Simulation summary

r2SCAN, from the optical spectrum predicts that BiSn$_{2}$CaLi$_{6}$ (Immm) has an intraband plasma frequency of 3.42 eV.

r2SCAN gives In$_{2}$PdGeS$_{4}$ (P1) a compression modulus of 58 GPa.

In the lab, WMnSr2O6 (cubic, (NH4)3FeF6 type, Fm-3m) shows a density of 6.59 g/cm³ (calculated from lattice constant). r2SCAN predicts that WMnSr$_{2}$O$_{6}$ (P2$_{1}$/c) has a volumetric mass density of 6.59 g/cc, a formation energy ΔE$_{cp}$ relative to the most competing phases of -40 meV/atom and an atomisation energy per atom of 5.96 eV/atom.

r2SCAN predicts that Mg2ZnIn2GaAs3Se3 (Pmm2) has a cell volume per atom of 25.9 Å3/atom.

r2SCAN gives Sn$_{3}$Cu$_{4}$Ge (P-6m2) a r2SCAN logarithmically averaged phonon energy ħω_log of 10.4 meV, a clean-limit London penetration depth (r2SCAN) of 30 nm, a ξ$_{0}$ (clean limit, r2SCAN) of 2750 nm and an electron–phonon coupling constant times mean square phonon energy in r2SCAN of 74 meV².

r2SCAN+rVV10 gives NbAl$_{3}$O$_{6}$ (P6$_{3}$/mmc) a theoretical VBM–CBM gap of 1.97 eV.

r2SCAN gives Sc$_{4}$SrO$_{6}$ (C2/m) a compression modulus of 164 GPa.

HSE06 predicts that PbPoO$_{3}$ (Pna2$_{1}$) has a theoretical direct band gap of 3.31 eV.